Simulation summary

formula & symmetry & functional & enthalpy of formation [eV atom⁻¹] \\
\hline
GeSi4C & Imm2 & PBEsol & 0.30 \\